{"formula": "CuCoS2", "sg": "R-3m", "xc": "MACE-MPA-0 (machine-learned potential)", "formation energy [eV/atom]": -0.29}
{"formula": "hexagonal Ge1 Mn3", "sg": "P63/mmc, No. 194", "case": "In-for-Ge substitution (In_Ge), with 25% indium", "xc": "PBEsol", "density of states within about 0.4 eV of the Fermi energy [states/eV per atom]": 1.273, "degree of spin polarisation around E_F [%]": 39.83, "total spin magnetic moment of the cell [Bohr magnetons]": 16.86, "highest spin magnetic moment among all atomic sites [Bohr magnetons]": 1.474}